At the r2SCAN level, the asymmetric (-3 0 -1)/(5 -3 4) grain boundary with a misorientation of 45° in C11b MoSi2 (remark: not checked against measurements) shows a grain boundary energy per unit area of 2.04 J/m^2. At the rev-vdW-DF2 level, CH3O(a) → CH3(a) + O(a) on the Rh(111) facet (remark: not checked against measurements) shows an energy of reaction with all species adsorbed separately of -0.30 eV. According to PBEsol + transition-state theory with r2SCAN vibrations, Al3Ni (Pnma) (stoichiometric compound) (remark: the same calculation in r2SCAN missed its lab check on diffusion in compounds; leaves out a mechanism that could be faster; a lower path may exist) has an Arrhenius activation energy of the c-axis mass-transport diffusion coefficient of Ni (not the tracer coefficient) at 300 °C of 2.50 eV, a log10 D_Ni (cm²/s) at 100 °C, ∥ c, net transport, not tracer of -34.6, a log10 D_Ni (cm²/s) at 300 °C, ∥ c, net transport, not tracer of -22.8 and a log10 D_Ni (cm²/s) at 400 °C, ∥ c, net transport, not tracer of -19.5. At the r2SCAN level, H at an interstitial site in amorphous In-Ga-Zn oxide (In:Ga:Zn = 2:2:1 at. ratio) (one H–Ga bond (1.66 Å) and one H–Zn bond (1.81 Å), first O neighbour of H at 2.34 Å, defect in the -1 charge state) (remark: a learned potential made the glass; this method's wavenumbers just missed their lab check) shows a highest-frequency H vibrational mode (harmonic) of 1509 cm⁻¹ and a Bader charge on H of -0.43 e. At the r2SCAN+rVV10 level, the anatase polymorph of TiO2 with 1 O-site vacancy and substitution of 2 Ti by Bi per 16 formula units (most stable ordering identified (P-1), optimized at zero stress, undistorted anatase axes labeled so that a ≤ b) (remark: not checked against measurements; the anatase cell is partly reconstructed) shows a unit cell parameter a of 3.747 Å, a unit-cell dimension b of 3.833 Å, a lattice constant c of 9.975 Å, a V/f.u. of 35.79 Å^3 and a max. cell-angle deviation from 90° of 2.6 degrees. At the PBE0-D3(BJ)//ωB97X-D3(BJ) level, the gas-phase formation of Nb(HCOO)I4 and HI from NbI5 and HCOOH by protonolysis (remark: the same calculation in ωB97M-V missed its lab check on transition metals' reaction enthalpies) shows a ΔH_rxn at 298 K of 4.0 kJ mol⁻¹. At the transition-state theory on r2SCAN+rVV10 level, the reaction O-H* + HfCp2Me2 → O-Hf(C5H5)2Me* + CH4 (HfCp2Me2 = bis(cyclopentadienyl)dimethylhafnium) at a full inhibitor layer of acetic acid (bound by AcOH + OH* → C2H3O2* + H2O; 3.4 per nm²), less one molecule per cell, on amorphous SiO2 with 4.1 OH per 100 Å² of surface (surface cell area 1.45 nm², p = 10 Pa) (remark: not checked against measurements; one patch of a glass that a learned potential made; the slab has a lower form; with estimated vibrations) shows an Arrhenius activation energy for reaction from the adsorbed state (250 °C) of 0.65 eV, a lg(A/s⁻¹) for the forward reaction of the adsorbed reactant, T = 250 °C of 12.2, a log10 of the first-order rate constant for reaction of the adsorbed species, in s⁻¹, at 250 °C of 5.9, a log10 of the back-reaction rate constant in s⁻¹ at 250 °C of -7.6 and a log10 of the fraction of impinging molecules that react at 250 °C of -5.5. According to harmonic transition-state theory on r2SCAN+rVV10//rev-vdW-DF2, the reaction Ru(dmbd)* → Ru(CH3C(CH)C(CH2)CH3)* + H* on Ru(10-11) (dmbd: 2,3-dimethylbutadiene) (remark: the same calculation in rev-vdW-DF2 missed its lab check on barriers) has a base-10 logarithm of the forward reaction rate constant in s⁻¹ at 200 °C of 9.1, a base-10 logarithm of the forward reaction rate constant in s⁻¹ at 300 °C of 9.7, a base-10 logarithm of the forward reaction rate constant in s⁻¹ at 400 °C of 10.2 and a log10 kb (s⁻¹ per site, unit coverages) at 300 °C of 4.7. At the ωB97M-V//r2SCAN+rVV10 level, the reaction O-H* + HfCl4 → O-HfCl3* + HCl at a full inhibitor layer of butylphosphonic acid (bound by BuPO3H2 + OH* → PC4H10O3* + H2O; 3.3 per nm²), less one molecule per cell, on amorphous HfO2 with 6.7 OH per 100 Å² of surface (1.19 nm² of surface per supercell) (remark: not checked against measurements; one patch of a glass that a learned potential made) shows a ΔEr for non-interacting reactants going to non-interacting products of -1.49 eV. At the RPBE level, Al_Re–V_Re defect complex in Al6Re (Cmcm) (remark: the same calculation in r2SCAN missed its lab check on diffusion in compounds) shows an effective defect formation energy in the stoichiometric compound at 300 °C of 2.07 eV. According to ωB97M-V//ωB97X-D3(BJ), the gas-phase dissociation CoCl2(OMe2)⁺ → CoCl(OMe2)⁺ + Cl (remark: not checked against measurements) has an E_diss at 0 K of 1.76 eV. At the r2SCAN-D4//ωB97X-D3(BJ) level, gaseous ZrFCl2 (name: dichlorofluorozirconium) (remark: not checked against measurements; a ground state's spin is unsure) shows an adiabatic electron affinity of 1.05 eV and a vertical detachment energy (VDE) of the anion of 1.12 eV.